DFT results

Within LAK on r2SCAN geometries, an In atom (neighbours O at 2.08, 2.09, 2.11 and 2.12 Å; H at 2.00 Å; nearest metal Zn at 3.13 Å; 2.0 Å from the defect) at an O vacancy holding two H (charge +1; as two H on metals; the missing O was bonded to 2 In and 1 Ga; nearest metals Ga at 1.7 Å, In at 2.0 Å, In at 2.4 Å, Ga at 3.3 Å and Zn at 3.9 Å) in low-density amorphous structure of InGaZnO4 at 4.75 grams per cubic centimetre (remark: a learned potential made the glass; the structure isn't a minimum in HSE06; this form is never the stable one in HSE06) is found to have a net s spin on the atom (in its PAW sphere) of -0.003 electrons, a net p spin on the atom (in its PAW sphere) of -0.003 electrons and a net d spin on the atom (in its PAW sphere) of 0.001 electrons.